DFT results

Crystal & Symmetry & Theory & Onset of direct absorption at 1 per μm [eV] & Theoretical onset above band gap [eV] & Onset of direct absorption at 10 per μm [eV] & Direct absorption at 589 nm [per μm] & Efficiency of an ideal solar cell 0.5 μm thick by direct absorption [%] \\
\hline
Mg2Pt3O8 & C2/m & r2SCAN shifted to the HSE06 gap & 3.24 & 0.20 & 3.66 & 0.00 & 2.4 \\
KBaSbO$_4$ & I4mm & r2SCAN shifted to the HSE06 gap & 4.37 & 0.55 & 4.85 & 0.00 & 0.0 \\